hexagonal NiCu(11-20) surface (#187), film 7.4 angstroms in thickness by PET-OMat-S (machine-learned potential) → surface energy σ 2.10 J/m²
monoclinic LiScTe<sub>4</sub>(001) surface (#14), film 10.4 angstroms in thickness by PET-OMAD-S (machine-learned potential) → surface energy σ 0.31 J/m²
orthorhombic SnGeO<sub>4</sub>(100) surface (#65), film 12.9 angstroms in thickness by DFT (PBEsol) → surface energy σ 1.15 J/m²
orthorhombic HfO<sub>2</sub>(001) surface (#61), film 10.2 angstroms in thickness by DFT (PBEsol) (remark: doubtful: it includes the strain energy of another functional's geometry) → surface energy σ 1.71 J/m²
D019 Ti3Sn (P63/mmc), (0001) surface, 7.1 Å film by PET-OMat-S (machine-learned potential) → surface energy σ 1.43 J/m²
CsCl-type LiHg(110) surface, film 4.6 angstroms in thickness by DFT (LDA) → surface energy σ 0.71 J/m²
orthorhombic CoNi<sub>2</sub>Cu(110) surface (#25), film 6.0 angstroms in thickness by DFT (PBEsol) → surface energy σ 2.14 J/m²
orthorhombic IrNi<sub>2</sub>Cu(110) surface (#47), film 8.5 angstroms in thickness by optB86b-vdW (remark: doubtful: it includes the strain energy of another functional's geometry) → surface energy σ 2.27 J/m²
tistarite (Ti<sub>2</sub>O<sub>3</sub>), (0001) surface plane, film 9.3 angstroms in thickness by DFT (PBEsol) → surface energy σ 1.84 J/m²
orthorhombic Ga<sub>2</sub>AlAsSb<sub>2</sub>(100) surface (#44), film 6.4 angstroms in thickness by SCAN (remark: doubtful: it includes the strain energy of another functional's geometry) → surface energy σ 0.68 J/m²
TaWN2 (P3m1), (11-20) surface, 7.6 Å film by DFT (LDA) (remark: doubtful: it includes the strain energy of another functional's geometry) → surface energy σ 1.83 J/m²
orthorhombic HfGeO<sub>4</sub>(100) surface (#65), film 6.6 angstroms in thickness by PET-OMat-S (machine-learned potential) → surface energy σ 0.63 J/m²